With transition-state theory on HSE06-D3(BJ)//r2SCAN+rVV10, we obtain for Mo(CO)6 adsorbed on hydroxylated α-cristobalite SiO2(101) (4.9 single silanols/nm²) (supercell area 1.63 nm², p_gas = 10 Pa) (remark: not checked against measurements) a log10 of the equilibrium fractional coverage by the intact molecule at 250 °C, ignoring reactions of -7.7.

Calculations on bis(N,N'-diisopropylacetamidinato)cobalt adsorbed on clean Ru(0001) (1.57 nm² supercell) with transition-state theory on rev-vdW-DF2//r2SCAN+rVV10 (remark: this method missed its lab check on desorption; the adsorbed molecule has a nearly broken bond) yield a kB T² d ln k_des/dT for molecular desorption at 250 °C of 4.10 eV, a base-10 logarithm of the rate constant for desorption of the intact molecule in s⁻¹ at 150 °C of -22.7, a base-10 logarithm of the rate constant for desorption of the intact molecule in s⁻¹ at 250 °C of -13.3, a base-10 logarithm of the rate constant for desorption of the intact molecule in s⁻¹ at 350 °C of -7.0 and a base-10 logarithm of the rate constant for desorption of the intact molecule in s⁻¹ at 450 °C of -2.5.

With RPBE//r2SCAN+rVV10, we obtain for H2O adsorbed on a full inhibitor layer of N,N-dimethylaniline (bound by PhNMe2 → C8H10N* + ½ H2; 2.0 per nm²) on clean W(110) (1.48 nm² supercell) (remark: r2SCAN+rVV10 missed its lab check on layers' densities and losses) a molecular adsorption energy, E(surface + molecule) − E(surface) − E(molecule) of 0.02 eV.

With rev-vdW-DF2//r2SCAN+rVV10, we obtain for the reaction [C4H9O3P]H* + HfI4 → [C4H9O3P]HfI3* + HI at a full inhibitor layer of butylphosphonic acid (bound by BuPO3H2 → PC4H10O3* + ½ H2; 5.4 per nm²) on clean Cu(111) (1.48 nm² supercell) (remark: not checked against measurements; from a constrained structure, not a true saddle) an ETS relative to the separated reactants of 3.57 eV and an energy barrier with respect to the adsorbed state of 3.91 eV.

With transition-state theory on optB88-vdW//r2SCAN+rVV10, we obtain for the reaction [C7H7N]H* + Hf(NMe2)4 → [C7H7N]Hf(NMe2)3* + HNMe2 (Hf(NMe2)4 = tetrakis(dimethylamido)hafnium) at a full inhibitor layer of p-toluidine (bound by toluidine + OH* → C7H8N* + H2O; 4.2 per nm²), less one molecule per cell, on a-HfO2 with an OH site density of 6.7 sites/nm² (supercell area 1.19 nm², p_gas = 10 Pa) (remark: not checked against measurements; an unconfirmed saddle; one patch of a glass that a learned potential made; other bonds change too; with estimated vibrations) a log10 of the net rate per site in s⁻¹ at 150 °C, ignoring competing reactions of -17.0, a log10 of the net rate per site in s⁻¹ at 250 °C, ignoring competing reactions of -14.9 and a log10 of the net rate per site in s⁻¹ at 350 °C, ignoring competing reactions of -13.5.

With transition-state theory on r2SCAN+rVV10, we obtain for the reaction CoCp2 → C10H9Co* + H* (by C-H scission, with the H going to the surface's N; CoCp2 = bis(cyclopentadienyl)cobalt) on bare TiN(100) surface (supercell area 1.16 nm², p_gas = 10 Pa) (remark: this method missed its lab check on sticking probabilities; with estimated vibrations) a log10 of the attempt frequency for reaction from the adsorbed state in s⁻¹ at 250 °C of 12.7 and a log10 k_fwd (k_fwd in s⁻¹, adsorbed reactant) at 250 °C of 1.5.

Calculations on the reaction O-H* + RuO4 → O-RuO3(OH)* on a-Al2O3 with an OH site density of 7.2 sites/nm² (1.11 nm² supercell) with r2SCAN+rVV10 (remark: this method missed its lab check on barriers; one patch of a glass that a learned potential made; the slab has a lower form) yield an ETS relative to the separated reactants of 0.65 eV.